Computed values

C-type O$_{3}$Y$_{2}$, $\mathrm{Bi_{Y}}$ center, in its lowest form at each charge by HSE06 (remark: not checked against measurements) -> lowest principal value of the elastic dipole tensor for q = +2, E$_{F}$ = E$_{VBM}$ (positive = expansive) -3.3 eV, intermediate principal value of the elastic dipole tensor (positive = expansive) for charge state +2, Fermi level at the VBM -3.3 eV, largest eigenvalue of the defect force-dipole tensor at charge +2, with the Fermi level at the valence band edge (positive when the defect expands the lattice) -0.6 eV
ZB AsGa, $\mathrm{Ru_{Ga}}$ center, in its lowest form at each charge by r2SCAN -> algebraically smallest eigenvalue of P$_{ij}$, the elastic dipole tensor, in the 0 charge state (positive if the crystal expands) -3.7 eV, intermediate principal elastic dipole component, charge 0 (sign convention: positive = expansive) -3.2 eV, highest principal component of the elastic dipole tensor, P$_{max}$ (charge state 0, positive for expansion of the host) 2.9 eV
monoclinic HfO$_{2}$ in P2$_{1}$/c, monoclinic, $\mathrm{S_{O}}$-$\mathrm{H_{i}}$ associate, in its lowest form at each charge by r2SCAN (remark: not checked against measurements) -> lowest principal value of the elastic dipole tensor for q = -1, E$_{F}$ = E$_{VBM}$ (positive = expansive) 1.6 eV, intermediate principal value of the elastic dipole tensor (positive = expansive) for charge state -1, Fermi level at the VBM 11.1 eV, largest eigenvalue of the defect force-dipole tensor at charge -1, with the Fermi level at the valence band edge (positive when the defect expands the lattice) 21.9 eV
wurtzite OZn in P6$_{3}$mc, hexagonal, $\mathrm{Cu_{Zn}}$-$\mathrm{In_{Zn}}$ associate, in its lowest form at each charge by HSEsol (remark: not checked against measurements) -> lowest principal value of the elastic dipole tensor for q = +1, E$_{F}$ = E$_{VBM}$ (positive = expansive) 5.1 eV, intermediate principal value of the elastic dipole tensor (positive = expansive) for charge state +1, Fermi level at the VBM 8.0 eV, largest eigenvalue of the defect force-dipole tensor at charge +1, with the Fermi level at the valence band edge (positive when the defect expands the lattice) 10.3 eV
rutile O$_{2}$Sn, $\mathrm{Ga_{Sn}}$-$\mathrm{Ta_{Sn}}$ associate, in its lowest form at each charge by DD-r²SCAN (remark: the supercell may bias an open shell's anisotropy; not checked against measurements) -> lowest principal value of the elastic dipole tensor for q = +1, E$_{F}$ = E$_{VBM}$ (positive = expansive) -14.3 eV, intermediate principal value of the elastic dipole tensor (positive = expansive) for charge state +1, Fermi level at the VBM -9.9 eV, largest eigenvalue of the defect force-dipole tensor at charge +1, with the Fermi level at the valence band edge (positive when the defect expands the lattice) 1.5 eV
α-Al2O3 in R-3c, Hf on Al's site next to Zn on Al's site, in its lowest form at each charge by HSE06 (remark: the supercell may bias an open shell's anisotropy; not checked against measurements) -> lowest principal value of the elastic dipole tensor for q = +1, E$_{F}$ = E$_{VBM}$ (positive = expansive) 20.2 eV, intermediate principal value of the elastic dipole tensor (positive = expansive) for charge state +1, Fermi level at the VBM 24.8 eV, largest eigenvalue of the defect force-dipole tensor at charge +1, with the Fermi level at the valence band edge (positive when the defect expands the lattice) 26.9 eV
alpha-quartz O$_{2}$Si in P3$_{2}$21, trigonal, $\mathrm{Ga_{Si}}$-$\mathrm{S_{O}}$ associate, in its lowest form at each charge by HSE06 (remark: depends on the cell's size; not checked against measurements) -> lowest principal value of the elastic dipole tensor for q = +1, E$_{F}$ = E$_{VBM}$ (positive = expansive) -18.8 eV, intermediate principal value of the elastic dipole tensor (positive = expansive) for charge state +1, Fermi level at the VBM -1.0 eV, largest eigenvalue of the defect force-dipole tensor at charge +1, with the Fermi level at the valence band edge (positive when the defect expands the lattice) 8.0 eV
CaF2 in Fm-3m, interstitial S, in the lowest form on its migration path by DD-r²SCAN (remark: a rival form or path lies close; not checked against measurements) -> lowest principal value of the elastic dipole tensor for q = +2, E$_{F}$ = E$_{VBM}$ (positive = expansive) 16.2 eV, intermediate principal value of the elastic dipole tensor (positive = expansive) for charge state +2, Fermi level at the VBM 16.3 eV, largest eigenvalue of the defect force-dipole tensor at charge +2, with the Fermi level at the valence band edge (positive when the defect expands the lattice) 17.5 eV